quartz (SiO₂) [P3₂21] by LDA (remark: doubtful: it includes the strain energy of another functional's geometry) -> E − E(P6222) -11.41 meV/atom